DFT results

Crystal	Space group	Case	Theory	Remark	Result
elemental silicon (Si)	Fd3̄m	recoil event initiated on the silicon sublattice, PKA coordinated by 4 Si, 144-atom supercell, 0 K, recoil direction [0.78 0.26 1], 25° from the direction to a bonded neighbor, impact parameter 0.9 Å with the Si atom 3.7 Å ahead, single trajectory, PKA energy 20.6 eV	r²SCAN molecular dynamics	-	distance of the struck atom from its site (at 37.51 fs) 2.44 Å; distance of the struck atom from its site (at 55.03 fs) 2.88 Å; distance of the struck atom from its site (at 81.7 fs) 3.02 Å
clean Pt(111) surface	-	reaction [C4H9S]* + MoO2Cl2 → Cl* + [C4H9S]MoO2Cl at a full inhibitor layer of butanethiol (bound by BuSH → C4H9S* + ½ H2; 5.4 per nm²), less one molecule per cell,, at a gas pressure of 10 Pa, in a 1.67 nm² simulation cell	transition-state theory on r²SCAN+rVV10	not checked against measurements; from a constrained structure, not a true saddle; the products lie above the transition state; the top may be a constrained point on the way into the layer; with estimated vibrations	log10 of the reaction probability per collision (400 °C) -8.3
aqueous conversion of [ScF2(H2O)4]⁺ (octahedral, singlet) to [ScF2(H2O)5]⁺ (pentagonal bipyramidal, singlet)	-	mass-balanced with liquid-phase water	ωB97M-V/SMD//B3LYP-D4 with no outer waters	not checked against measurements	standard Gibbs energy change at 25 °C 18.1 kJ/mol
perovskite-type NdAlO₃	-	space group R3̄c, zero stress, pseudocubic axes with a ≤ b ≤ c	r²SCAN+rVV10	not checked against measurements; functionals give different space groups; from finite fields, so perhaps 2-3% low	optical permittivity along a 4.24; optical permittivity along b 4.24; optical permittivity along c 4.24
S at the Σ3 (111)[1-10] symmetric tilt grain boundary (coherent twin) in fcc Ir	-	1.3 solute atoms per nm²	DFT (r2SCAN)	this method missed its lab check	segregation energy from its most stable site in bulk Ir (negative if bound) (most stable site) -0.21 eV
gaseous SiH2(NC4H8)	-	name: dihydrido(pyrrolidino)silicon	ωB97M-V//ωB97X-D3(BJ)	not checked against measurements	adiabatic electron affinity 1.20 eV
the aqueous cleavage of the Si-O bond of Si(OH)3-OSi(OH)3 (a cluster model of SiO2) by H3PO4	-	3 further explicit waters, etchant at 1 mol/L, associative path	ωB97M-V/C-PCM//B3LYP-D4	this method missed its lab check; in ωB97M-V/SMD it lies below a neighboring minimum, so is no barrier from that side	Gibbs energy of the first transition state relative to the separated reactants (Si-O forms, 25 °C) 45.8 kJ/mol; Gibbs energy of the second transition state relative to the separated reactants (H transfer, 25 °C) 64.6 kJ/mol; Gibbs energy of the third transition state relative to the separated reactants (Si-O breaks, 25 °C) 63.8 kJ/mol
amorphous oxide with a metal composition of In:Ga:Zn = 5:1:3	-	In atom (bonded to 5 O and 1 H; to 5 O without the defect; 2.29 Å from the defect) at interstitial H (charge -1; as H on metal; nearest metals In at 1.8 Å, In at 2.3 Å, In at 2.4 Å, Zn at 2.7 Å and In at 3.4 Å)	DFT (r2SCAN)	not checked against measurements; a learned potential made the glass; usually not the lowest form at this charge; includes a lasting rearrangement of the glass; without the cell's charged background, about 0.2 eV higher per unit of positive charge; with the core hole its sign may differ	initial-state In 1s binding-energy shift (relative to its element's mean in the defect-free film) -0.26 eV; initial-state In 1s binding-energy shift (relative to the same atom without the defect) -0.23 eV
isolated system of one neutral cobalt atom and one neutral zinc atom	-	lowest-energy electronic state found	scalar-relativistic r²SCAN	-	highest occupied orbital energy (2 Å apart) -4.33 eV; highest occupied orbital energy (2.2 Å apart) -4.17 eV
(Sr, Ti)-codoped w-GaN with Sr on 8.33% and Ti on 8.33% of cation sites	-	0 GPa, one Ga₄₀Sr₄Ti₄N₄₈ quasirandom supercell, lowest of the unconstrained ferroelectric switching paths found, 48 formula units	DFT (LDA)	not checked against measurements; may be too low	switching barrier 86.9 meV per formula unit
pre-reaction complex of the gas-phase ligand exchange MoO₂Br₂ + Al(CH₃)₂Cl → MoO₂BrCl + Al(CH₃)₂Br	-	spin multiplicity 1	ωB97X-D3(BJ)	-	entropy at 298 K and 1 bar relative to the separated reactants -186.3 J/(mol K); O-Al distance (additional bond between the two reactants) 1.92 Å; O-Al Mayer bond order (additional bond between the two reactants) 0.51; total Hirshfeld charge on the first reactant's atoms 0.11 e
first transition state for cleavage of the Si–O bond in the SiO₂ cluster model Si(OH)₂F-OSiH₃ by H₂PO₄⁻ in aqueous solution	-	3 further explicit waters, etchant at 1 mol/L, associative path; at this point: Si-O forms	B3LYP-D4/C-PCM	-	Si-O distance (bond to the leaving group) 1.630 Å; magnitude of the imaginary frequency 140 cm-1; Si-O distance (forming bond) 2.321 Å; angle between the forming bond and the bond to the leaving group 81 degrees
cubic scandium sesquioxide	-	F_O-Hᵢ complex, charge 0, atom: O with 4 Sc at 2.03 to 2.18 Å, 4.2 Å from the defect	PBEsol ΔSCF on r²SCAN geometries	such values missed their lab check	core-level O 1s binding-energy shift (relative to the perfect crystal) 0.24 eV
amorphous oxide with a metal composition of In:Ga:Zn = 1:2:1	-	O atom (neighbours Ga at 1.95 Å (which has 5 O), Ga at 2.09 Å (5 O), In at 2.13 Å (4 O), In at 2.32 Å (6 O); 2.85 Å from the defect) at interstitial H (charge -1; as H on metal; nearest metals In at 1.8 Å, In at 2.6 Å, In at 3.2 Å, In at 3.4 Å and Ga at 3.4 Å)	DFT (r2SCAN)	such values missed their lab check; a learned potential made the glass; usually not the lowest form at this charge	quadrupole coupling C_Q of ¹⁷O -2.88 MHz; field-gradient asymmetry η 0.33
aluminum–gadolinium co-doped tetragonal ZrO₂ (P42/nmc), on 3.12% and 3.12% of cation sites respectively, with 1.56% of O sites vacant as compensation	-	zero pressure, one Zr₃₀AlGdO₆₃ SQS	DFT-PBEsol	the same calculation in r2SCAN+rVV10 missed its lab check	energy relative to the polar Pca21 phase -8.8 meV per formula unit
one CH4 molecule on free-standing monolayer h-BN with a six-atom hole (one ring) whose 6 rim atoms each carry one H	-	-	transition-state theory on HSE06-D3(BJ) on r²SCAN+rVV10 geometries	not checked against measurements; rough, by a factor of ten or more; no tunnelling	log10 of the rate of crossing the barrier through the sheet in s⁻¹ (per opening, from the gas at 1 bar, 25 °C) -31.6; log10 of the rate of crossing the barrier through the sheet in s⁻¹ (per opening, from the gas at 1 bar, 400 °C) -11.2